Simulation summary

crystal; space group; case; theory; remark; result
chalcopyrite BeSiAs2; -; -; r²SCAN; -; "ρ 4.10 g/cc; energy above the convex hull of competing phases -118 meV per atom; cohesive energy (E_coh) 3.85 eV/atom"
MgZnAs2; #29; -; HSE06 with spin-orbit coupling; -; "difference between the direct and fundamental band gaps (HSE06+SOC) 0.00 eV; decrease in the HSE06 bandgap on including SOC 0.01 eV"
Ca2Bi2O7; #15; (110) slab; r²SCAN; may be polar; surface energy per unit area 1.0 J/m²
La2RuSi3; #191; -; r²SCAN; -; "ρ 5.91 g/cc; energy above the convex hull of competing phases 64 meV per atom; cohesive energy (E_coh) 5.49 eV/atom; N(E_F) 0.58 per eV per atom"
Ti4NbN5; P63/mmc; interstitial H; r²SCAN; -; change in total magnetization of the cell upon insertion of one H atom 0.00 μ_B
SrCu2Si; #63; -; r²SCAN; -; "current spin polarization P (majority minus minority) 0.00 %; minimum plasma energy ħω_p over all directions 4.45 eV; plasma frequency maximized over polarization directions 5.37 eV; ρλ figure of merit 13.1 10⁻¹⁶ Ω m²; (ρλ)_min (best transport axis) 11.3 10⁻¹⁶ Ω m²; resistivity times electron mean free path along the axis where the product is largest 15.1 10⁻¹⁶ Ω m²"
BaAu2O4; I41/a; -; r²SCAN; -; "shear modulus of elasticity 34 GPa; elastic modulus 92 GPa"
CuGeAsSe; #160; -; r²SCAN; -; "ρ 5.54 g/cc; energy above the convex hull of competing phases -4 meV per atom; cohesive energy (E_coh) 3.48 eV/atom; N(E_F) 0.12 per eV per atom"
Cs4HfIn4SiP8; I222; -; r²SCAN+rVV10; -; "ρ 4.54 g/cc; energy above the convex hull of competing phases 34 meV per atom; cohesive energy (E_coh) 3.56 eV/atom"
Li10Lu10O19; #44; -; r²SCAN; -; "ρ 7.38 g/cc; energy above the convex hull of competing phases 27 meV per atom; cohesive energy (E_coh) 5.98 eV/atom"
Zn3GeAs2S2; #115; -; r²SCAN; -; volume per atom 21 A^3/atom
Ir2B; #194; -; r²SCAN; -; magnetic moment 0.0 μB/atom
CuGaPb2; I4/mcm; -; r²SCAN; -; volume per atom 23 A^3/atom
Li6Mg6In6Te17Se; #1; -; HSE06; -; theoretical E_g 2.2 eV
RhPt2Cu; #166; -; r²SCAN; -; "ρ 16.41 g/cc; energy above the convex hull of competing phases 34 meV per atom; cohesive energy (E_coh) 5.26 eV/atom; N(E_F) 1.19 per eV per atom"
Ti2ZnN; #63; (010) slab; RPBE; -; DFT-RPBE adsorption energy E_ads of O -1.57 eV